Computed values

At the PET-MAD-S 1.6 (machine-learned potential) level, Al3V2 [P4/m] (remark: without LO-TO splitting) shows a highest optical phonon frequency at Γ of 390 cm⁻¹. According to PBEsol, scandium(III) telluride [R-3] (remark: without LO-TO splitting) has a highest optical phonon frequency at Γ of 277 cm⁻¹. At the PBEsol level, Mo4Nb2W3 [P-3m1] ((0001) biaxial strain, ε = -1%) (remark: without LO-TO splitting) shows a highest optical phonon frequency at Γ of 262 cm⁻¹. At the r2SCAN level, IrNbTaTi [F-43m] ((001) biaxial strain, ε = -1%) (remark: without LO-TO splitting) shows a highest optical phonon frequency at Γ of 263 cm⁻¹. At the r2SCAN level, Hg2Se4TeZn3 [R3m] ((0001) biaxial strain, ε = -1%) (remark: without LO-TO splitting) shows a highest optical phonon frequency at Γ of 232 cm⁻¹. At the PET-OMat-S (machine-learned potential) level, InIrMgZr [F-43m] ((001) biaxial strain, ε = +1.5%) (remark: without LO-TO splitting) shows a highest optical phonon frequency at Γ of 278 cm⁻¹. According to HSE06, AsB3GaN3 [P3m1] (remark: without LO-TO splitting) has a highest optical phonon frequency at Γ of 1127 cm⁻¹. At the PET-OMAD-S (machine-learned potential) level, CdHgSe5Zn3 [R3m] (remark: without LO-TO splitting) shows a highest optical phonon frequency at Γ of 233 cm⁻¹. At the PBEsol level, K2Li2Se4Ti [C222] (+1.5% shear deformation between [100] and [001]) (remark: without LO-TO splitting) shows a highest optical phonon frequency at Γ of 448 cm⁻¹. According to Stillinger-Weber (force field), ordered HgSe0.75S0.25 [Amm2] (at p = 4 GPa) (remark: without LO-TO splitting) has a highest optical phonon frequency at Γ of 365 cm⁻¹. According to r2SCAN, CuPd4 [I4/mmm] (remark: without LO-TO splitting) has a highest optical phonon frequency at Γ of 228 cm⁻¹. At the PBEsol level, Pb4Zr3O10 [I4/mmm] (remark: without LO-TO splitting) shows a highest optical phonon frequency at Γ of 730 cm⁻¹.